WTeSe, two-dimensional crystal, biaxial strain ε∥ = +0.75% | DFT (PBE) | ionisation energy 4.8 eV
TiS2 (titanium sulfide), two-dimensional crystal | DFT (PBE) | ionisation energy 5.9 eV
In2ClBr, two-dimensional crystal | HSE06@PBE (remark: doubtful) | ionisation energy 5.5 eV
GeSb2S4, two-dimensional crystal | DFT (PBE) (remark: doubtful) | ionisation energy 5.0 eV
InBCO, two-dimensional crystal | AM05 (remark: doubtful) | ionisation energy 7.2 eV
MoS2, sheet, -0.8% biaxial strain in its plane | r2SCAN meta-GGA | ionisation energy 6.2 eV
PbZrBr6 (lead zirconium bromide), two-dimensional crystal, biaxial strain ε∥ = -1.5% | rSCAN | ionisation energy 7.3 eV
InGaSSe, two-dimensional crystal, biaxial strain ε∥ = +1% | DFT (PBEsol) (remark: doubtful) | ionisation energy 6.0 eV
SnGeSe2, two-dimensional crystal, biaxial strain ε∥ = +2.4% | rev-vdW-DF2 | ionisation energy 5.2 eV
GeSSe, two-dimensional crystal, using the SnSSe cell parameters | PBE+SOC | ionisation energy 6.2 eV
Ga2SeS, two-dimensional crystal, biaxial strain ε∥ = +4.5% | MS2 (remark: doubtful) | ionisation energy 6.0 eV
WMoO6 (tungsten molybdenum oxide), two-dimensional crystal | PBE+U (remark: doubtful) | ionisation energy 8.8 eV
GeTe, sheet, -3% biaxial strain in its plane | DFT (PBEsol) | ionisation energy 3.6 eV
Sb2SeTe2, two-dimensional crystal, biaxial strain ε∥ = -0.5% | DFT (PBE) | ionisation energy 5.0 eV
SnCl2 (tin chloride), two-dimensional crystal, using the PbCl2 cell parameters | DFT (PBE) | ionisation energy 6.8 eV
AgP2BiTe6, two-dimensional crystal | revPBE+D3(BJ) (remark: doubtful) | ionisation energy 4.4 eV